RPBE//r²SCAN+rVV10 gives the reaction Co(CO)* + 2 Cl* → CoCl2(CO)(g) at the added Co atom (originally bonded to 4 Cl) on CoCl2(10-14) with a single CoCl2 unit added (1.49 nm² surface cell) (remark: not checked against measurements; another spin state is close in energy; its electronic state is in doubt) a ΔE_des of the etch product of 0.50 eV. rev-vdW-DF2//r²SCAN+rVV10 gives the reaction In(hfac)2* + F* → In vacancy + InF(hfac)2(g) at a top In atom (originally bonded to 3 O and 3 F) on fluorinated bixbyite In2O3(111), with 3.4 F per nm² (1.78 nm² cell) (remark: not checked against measurements; a state may be metastable) a ΔE_des of the etch product of 3.68 eV. HSE06-D3(BJ)//r²SCAN+rVV10 predicts that the reaction AlI3* → Al vacancy + AlI3(g) at a top Al atom (originally bonded to 3 O and 3 F) on fluorinated (0001)-oriented alpha-phase Al2O3, fluorine areal density 15.3×10¹⁴ cm⁻² (1.37 nm² surface cell) (remark: not checked against measurements) has a ΔE_des of the etch product of 1.21 eV. ωB97M-V//r²SCAN+rVV10 predicts that the reaction Mg(CH3)* + F* → Mg vacancy + MgF(CH3)(g) at a top Mg atom (originally bonded to 5 F) on MgF2(110) (1.58 nm² cell) (remark: not checked against measurements; a state may be metastable) has a ΔE_des of the etch product of 4.42 eV. r²SCAN+rVV10 gives the reaction Ga(hfac)* + 2 F* → Ga vacancy + GaF2(hfac)(g) at a top Ga atom (originally bonded to 6 F) on GaF3(01-12) (6-fold coordinated site) (2.01 nm² surface cell) (remark: not checked against measurements) a ΔE_des of the etch product of 4.89 eV. rev-vdW-DF2//r²SCAN+rVV10 predicts that the reaction Zn(N2H4)2* + 2 Cl* → Zn vacancy + ZnCl2(N2H4)2(g) at a top Zn atom (originally bonded to 4 Cl) on δ-phase ZnCl2(100) (1.82 nm² surface cell) (remark: not checked against measurements) has a ΔE_des of the etch product of 2.52 eV. RPBE//r²SCAN+rVV10 predicts that the reaction HfBr* + 3 F* → Hf vacancy + HfF3Br(g) at a top Hf atom (originally bonded to 6 F) on amorphous-phase HfF4 (1.39 nm² surface cell) (remark: not checked against measurements; one site of one small amorphous model) has a ΔE_des of the etch product of 0.55 eV. ωB97M-V//r²SCAN+rVV10 gives the reaction ZnCl2(CH3CN)2* + 2 H* (on O) → Zn vacancy holding 2 H + ZnCl2(CH3CN)2(g) at a top Zn atom (originally bonded to 3 O) on bare wurtzite ZnO(10-10) (1.34 nm² cell) (remark: not checked against measurements; a state may be metastable) a ΔE_des of the etch product of 3.20 eV. RPBE//r²SCAN+rVV10 gives the reaction NiBr2* → Ni vacancy + NiBr2(g) at a top Ni atom (originally bonded to 5 Cl) on (10-14) surface of NiCl2 (1.44 nm² surface cell) (remark: not checked against measurements) a ΔE_des of the etch product of 1.24 eV. rev-vdW-DF2//r²SCAN+rVV10 gives the reaction HfCl4* → Hf vacancy + HfCl4(g) at a top Hf atom (originally bonded to 6 F) on amorphous-phase HfOF2 (1.39 nm² surface cell) (remark: not checked against measurements; a state may be metastable; one site of one small amorphous model) a ΔE_des of the etch product of 1.70 eV. ωB97M-V//r²SCAN+rVV10 gives the reaction Ti(acac)4* → Ti vacancy + Ti(acac)4(g) at a top Ti atom (originally bonded to 4 O and 2 F) on fluorinated anatase TiO2(101), with 10.3 F per nm² (1.16 nm² cell) (remark: not checked against measurements; crowded by its periodic images) a ΔE_des of the etch product of 3.65 eV. rev-vdW-DF2//r²SCAN+rVV10 predicts that the reaction Ag(SMe2)* + Cl* → Ag vacancy + AgCl(SMe2)(g) at a top Ag atom (originally bonded to 4 Cl) on (100) surface of AgCl (1.81 nm² surface cell) (remark: not checked against measurements; the whole slab distorted, so it may not be the real surface) has a ΔE_des of the etch product of 1.78 eV. RPBE//r²SCAN+rVV10 gives the reaction MgH2* → Mg vacancy + MgH2(g) at a top Mg atom (originally bonded to 5 Cl) on (10-14) surface of MgCl2 (1.56 nm² surface cell) (remark: not checked against measurements) a ΔE_des of the etch product of 2.00 eV. r²SCAN+rVV10 predicts that the reaction Sc(Me2amd)2* + F* → Sc vacancy + ScF(Me2amd)2(g) (Me2amd = N,N'-dimethylacetamidinate) at a top Sc atom (originally bonded to 5 F) on five-coordinate site of ScF3(100) (1.62 nm² surface cell) (remark: not checked against measurements; a state may be metastable; crowded by its periodic images; the vacancy's form may be peculiar to r2SCAN+rVV10) has a ΔE_des of the etch product of 4.65 eV. rev-vdW-DF2//r²SCAN+rVV10 gives the reaction CuBr2* → Cu vacancy + CuBr2(g) at a top Cu atom (originally bonded to 4 Cl) on (001) surface of CuCl2 (1.67 nm² surface cell) (remark: not checked against measurements; a lower magnetic state may exist; its electronic state is in doubt) a ΔE_des of the etch product of 2.64 eV. ωB97M-V//r²SCAN+rVV10 predicts that the reaction HfI* + 3 Cl* → Hf vacancy + HfCl3I(g) at a top Hf atom (originally bonded to 4 O and 3 Cl) on chlorinated m-HfO2(-111) with 9.2 Cl/nm² (1.31 nm² surface cell) (remark: not checked against measurements; includes the strain of a crowded layer; may include a rearrangement of the surface) has a ΔE_des of the etch product of 1.75 eV. RPBE//r²SCAN+rVV10 gives the reaction Al* + 3 F* → AlF3(g) at the added Al atom (originally bonded to 5 F) on α-AlF3(01-12) with one added AlF3 unit (1.92 nm² cell) (remark: not checked against measurements) a ΔE_des of the etch product of 1.82 eV. HSE06-D3(BJ)//r²SCAN+rVV10 gives the reaction Mn(py)2* + 2 Cl* → Mn vacancy + MnCl2(py)2(g) (py = pyridine) at a top Mn atom (originally bonded to 5 Cl) on (10-14) surface of MnCl2 (1.58 nm² surface cell) (remark: not checked against measurements; a state may be metastable) a ΔE_des of the etch product of 2.40 eV. RPBE//r²SCAN+rVV10 gives the reaction Hf(hfac)3* + F* → HfF(hfac)3(g) at the added Hf atom (originally bonded to 6 F) on HfF4(100) with a single HfF4 unit added (1.52 nm² surface cell) (remark: not checked against measurements; a state may be metastable; crowded by its periodic images) a ΔE_des of the etch product of -2.17 eV. RPBE//r²SCAN+rVV10 gives the reaction Co(PF3)* → Co(PF3)(g) at the added Co atom (originally bonded to 3 Co) on adatom on Co(0001) (1.31 nm² surface cell) (remark: not checked against measurements; a state may be metastable; another spin state is close in energy) a ΔE_des of the etch product of 2.93 eV. rev-vdW-DF2//r²SCAN+rVV10 gives the reaction Zr(NH3)2* + 4 F* → Zr vacancy + ZrF4(NH3)2(g) at a top Zr atom (originally bonded to already come out onto the surface, 6.4 Å from its site, and has 6 F) on fluorinated monoclinic ZrO2(-111), with 18.0 F per nm² (in a rebuilt form of the surface, 1.33 nm² cell) (remark: not checked against measurements; includes a rearrangement of the surface; the surface has many rebuilt forms, and lower ones may exist; the surface is metastable, as it has a lower form) a ΔE_des of the etch product of 2.87 eV. ωB97M-V//r²SCAN+rVV10 predicts that the reaction Ga(CH3COO)2* + F* → Ga vacancy + GaF(CH3COO)2(g) at a top Ga atom (originally bonded to 3 F and 2 O) on fluorine-passivated β-Ga2O3(010) with 11.6 fluorine atoms per nm² (1.37 nm² surface cell) (remark: not checked against measurements; a state may be metastable; the surface is metastable, as it has a lower form) has a ΔE_des of the etch product of 6.07 eV. ωB97M-V//r²SCAN+rVV10 gives the reaction La(CH3)* + 2 F* → La vacancy + LaF2(CH3)(g) at a top La atom (originally bonded to 9 F) on (0001) surface of LaF3 (1.33 nm² surface cell) (remark: not checked against measurements) a ΔE_des of the etch product of 6.36 eV. r²SCAN+rVV10 predicts that the reaction Zn(CH3)2* → Zn vacancy + Zn(CH3)2(g) at a top Zn atom (originally bonded to 5 F) on (110) surface of ZnF2 (1.65 nm² surface cell) (remark: not checked against measurements; a state may be metastable) has a ΔE_des of the etch product of 0.68 eV.